BaCdAs2O7 (P-1), at 300 K
functional: r²SCAN
grain-interior phonon thermal conductivity parallel to a at 100 nm grain size: 1.3 W/(m·K)
lattice thermal conductivity κ_L of an individual 100 nm crystallite along the b axis: 0.90 W/(m·K)
intragranular κ_lat along the c axis (grain size 100 nm): 0.92 W/(m·K)

YP5 (P21/m), at 300 K
functional: r²SCAN
grain-interior phonon thermal conductivity parallel to a at 100 nm grain size: 4.1 W/(m·K)
lattice thermal conductivity κ_L of an individual 100 nm crystallite along the b axis: 6.8 W/(m·K)
intragranular κ_lat along the c axis (grain size 100 nm): 5.7 W/(m·K)

BeZnGe2As4 (I-4), at 600 K
functional: r²SCAN
grain-interior phonon thermal conductivity parallel to a at 100 nm grain size: 6.3 W/(m·K)
lattice thermal conductivity κ_L of an individual 100 nm crystallite along the b axis: 6.3 W/(m·K)
intragranular κ_lat along the c axis (grain size 100 nm): 5.2 W/(m·K)

Si(SO4)2 (C2/m), at 300 K
functional: r²SCAN+rVV10
grain-interior phonon thermal conductivity parallel to a at 100 nm grain size: 1.2 W/(m·K)
lattice thermal conductivity κ_L of an individual 100 nm crystallite along the b axis: 0.65 W/(m·K)
intragranular κ_lat along the c axis (grain size 100 nm): 15 W/(m·K)